DFT (r2SCAN) predicts that cleavage fracture along a (100) sheet of H_i defects in Mo (Im-3m, cubic) (2.52 H per nm² or 1 per 4 primitive cells of the plane, neutral cell, cut between atomic planes 1.58 Å apart, with H in the crystal before cleaving) (remark: r2SCAN probably overstates the clean faces' magnetism) has a Bader charge of H of -0.54 e and a shortest H-Mo distance of 1.836 Å.
r2SCAN ΔSCF on r2SCAN+rVV10 geometries predicts that a C atom (bonded to 3 H and C; one of 3 alike) of intact adsorbed tBuOH on (2×2) phase of fcc-site O on Ir(111) at 1/4 ML coverage (coverage 0.98 per nm²) (remark: not checked against measurements) has an initial-state part of the C 1s shift (relative to C bonded to 3 H and C in gaseous tBuOH, after adding the adsorbate-free surface's work function) of 1.22 eV.
DFT (PBEsol) gives the band of the rock of NH2 bonded to Si (one mode per cell) at the reacting site after the step N-HfCl3* + N2H4 → N-HfCl2(NHNH2)* + HCl (earlier: HfCl4 binds at N-H and loses Cl as HCl) on NH2/NH-terminated β-Si3N4(0001) (6.0 NH2 nm⁻², 6.0 NH nm⁻²) (1.5 nm² cell) (remark: not checked against measurements; the product may have lower forms; less sure, as it couples to atoms that were held; rough, from few k-points) an infrared intensity (per cell, summed over both in-plane directions) of 280 km/mol.
r2SCAN ΔSCF on r2SCAN+rVV10 geometries gives a C atom (bonded to 3 H and C; one of 4 alike) of intact adsorbed (di-sec-butylamino)silane on clean Cu(111) surface (coverage 1.14 per nm²) (remark: its lab check passed, but had no case like this; the hole is probably overscreened in this small cell) a core-level C 1s binding energy (from the Fermi level, calibrated to one measured line) of 285.08 eV.
DFT (PBEsol) predicts that perovskite KTaO3 with 1 Na for K in 8 formula units (stress-free, space group Pm-3m) (remark: not checked against measurements) has a lowest zone-center optical phonon (40-atom cell, no LO-TO splitting) of 52 cm-1 and a highest zone-center optical phonon (40-atom cell, no LO-TO splitting) of 927 cm-1.
r2SCAN with HSE06 band edges predicts that interstitial boron in ordered In0.5Al0.5P (P-4m2, tetragonal) (in the growth that favours it most, with chemical potentials relative to the elements of -0.25 eV for B) (remark: a lower state may be missing; not checked against measurements) has a formation energy with Fermi level at valence band top (charge -3) of 10.97 eV and a formation energy with Fermi level in mid gap of 3.89 eV.
rev-vdW-DF2 on r2SCAN+rVV10 geometries gives one Sc atom on free-standing monolayer 1H-WS2 with a vacancy of one W and all its six S neighbours (remark: not checked against measurements; the empty opening is metastable; assumes that the spin changes freely; leaving the opening costs more) a barrier to pass through the sheet from where it lands of 0.28 eV.
harmonic transition-state theory on RPBE//rev-vdW-DF2 predicts that the reaction AlH2(N(CH3)2)* → AlH2* + N(CH3)2* on Al-terminated D023-ZrAl3(110) has a log10 of the forward rate constant in s⁻¹ (200 °C) of 6.2, a log10 of the forward rate constant in s⁻¹ (300 °C) of 7.5, a log10 of the forward rate constant in s⁻¹ (400 °C) of 8.4, a log10 of the backward rate constant in s⁻¹ (300 °C, per site at unit coverages) of 6.9 and a log10 of the reaction probability per collision from the gas (300 °C) of 0.0.
binary-encounter-Bethe (BEB) theory on G0W0 levels//ωB97X-D3(BJ) predicts that gaseous As(NH2) (name: amidoarsenic) (remark: not checked against measurements; a ground state's spin is unsure) has an electron energy at the peak of the ionization cross section of 62 eV.
RPBE//rev-vdW-DF2 predicts that the dissociation of adsorbed Al(CH3)2 into adsorbed Al(CH3) and CH3 on mixed Al/Co-terminated CoAl(110) precovered with 14.3 aluminum atoms per nm² (0.91 nm² cell) (remark: an adsorbed state may be short-lived; no saddle, as the path falls straight to the products; the top lies below the separated reactants or products) has an energy of the proposed path's top above the adsorbed reactant of -0.01 eV.
transition-state theory on rev-vdW-DF2//r2SCAN+rVV10 gives the reaction GeH4(g) → GeH3* + H* (dissociative adsorption; GeH3 goes to the In atom and H to the P atom) at the two atoms of one dimer (bare In and bare P) on clean InP(001)-(2×4) mixed-dimer reconstruction (2.77 nm² cell) (remark: r2SCAN+rVV10 missed its lab check on barriers) a log10 of the rate of crossing the barrier in s⁻¹ (from the gas at 1 Torr, per free site, 400 °C) of -0.9, a log10 of the rate of crossing the barrier in s⁻¹ (from the gas at 1 Torr, per free site, 550 °C) of 0.0, a log10 of the rate of crossing the barrier in s⁻¹ (from the gas at 1 Torr, per free site, 700 °C) of 0.8, a log10 of the rate constant of crossing the barrier in s⁻¹ (from the adsorbed state, 400 °C) of 5.9, a log10 of the rate constant of crossing the barrier in s⁻¹ (from the adsorbed state, 550 °C) of 7.1 and a log10 of the rate constant of crossing the barrier in s⁻¹ (from the adsorbed state, 700 °C) of 7.9.
HISS gives Zn on Al's site near the interface of amorphous Al2O3 on amorphous InGaZnO4 (5.0 Å into the amorphous Al2O3 from interface 1, at a site bonded to 5 O, Fermi level at the VBM of amorphous InGaZnO4, against hcp Zn and fcc Al) (remark: one site in one model; not converged with the cell's size; a hybrid's energy for a metal is a doubtful reference; not checked against measurements) a formation energy (charge -1) of 8.65 eV.